First-principles data

* clean monoclinic HfO₂(1̄11), ordered monolayer of the amine C6H7N (R-NH2 → RNH2*, R = phenyl): optB88-vdW on rev-vdW-DF2 geometries (remark: this kind of calculation missed its lab check; at one density or more, protons moved, so the layer isn't quite the equation's product) packing density with the lowest energy per molecule (out of 2.29 and 4.58) 2.29 molecules/nm²
* clean monoclinic WO₃(001), ordered monolayer of the phosphonic acid C8H19O3P (R-PO(OH)2 → RPO3H* + H*, R = octyl, H* on a surface anion): optB88-vdW on rev-vdW-DF2 geometries (remark: this kind of calculation missed its lab check; at one density or more, protons moved, so the layer isn't quite the equation's product) packing density with the lowest energy per molecule (out of 1.84 and 3.69) 1.84 molecules/nm²
* bare Ru(0001) substrate, ordered monolayer of the alkyne C6H10 (R-C≡CH → RCC* + ½ H2, R = butyl): BEEF-vdW on rev-vdW-DF2 geometries (remark: this kind of calculation missed its lab check) packing density with the lowest energy per molecule (out of 3.97, 4.54 and 5.29) 3.97 molecules/nm²
* clean TiO₂ anatase (101), ordered monolayer of the carboxylic acid C5H10O2 (R-COOH → RCOO* + H*, R = butyl, H* on a surface anion): BEEF-vdW on rev-vdW-DF2 geometries (remark: this kind of calculation missed its lab check; at one density or more, protons moved, so the layer isn't quite the equation's product) packing density with the lowest energy per molecule (out of 2.58, 3.45 and 5.17) 2.58 molecules/nm²